Calculated properties

Na2PmDyTe4 (P2/m) by r2SCAN+rVV10 (remark: 4f levels left out) => computed band gap 1.38 eV
C24H24O18Yb2 (P-1) by HSE06 => computed band gap 3.79 eV
C6H24F6N2O2Sn (#12) by HSE06 => computed band gap 7.18 eV
RbNpCl4 (C2/c) by HSE06 => computed band gap 1.53 eV
FeLaCaO4 (#107) by HSE06 => computed band gap 3.66 eV
C10H22Cl6Ga2Se2 (P-1) by HSE06 => computed band gap 5.58 eV
La2Zn4GaSi3 (P-4m2) by r2SCAN => computed band gap 0.00 eV
SnAu2MgLi4 (#115) by r2SCAN => computed band gap 0.00 eV
O3-nickel(IV) oxide by HSE06 => computed band gap 2.70 eV
SrMnP2O8 (#2) by HSE06 => computed band gap 2.15 eV
CrCs2Br6 (#225) by HSE06 => computed band gap 0.00 eV
Li5PS4F2 (Amm2) by HSE06 => computed band gap 3.32 eV